DFT results

Boltzmann equation in r²SCAN+U, with V's mass set to 24.3 gives Mg<sub>2</sub>O<sub>3</sub>V in No. 70 (temperature: 300, grain: 20, mass of: V, mass: 24.3) (remark: without scattering by spins) a κ<sub>ph</sub> along b (300 K, Peierls–Boltzmann equation, r²SCAN+U, mass substitution on one element) of 32.09 W/(m·K), a c-axis lattice thermal conductivity at room temperature from the Boltzmann transport equation in r2SCAN+U with the atomic mass of one element modified of 25.44 W/(m·K) and a r2SCAN+U mean phonon thermal conductivity κ<sub>ph</sub> from the Boltzmann transport equation for 20 nm grains at room temperature with the mass of one atomic species altered of 10.75 W/(m·K).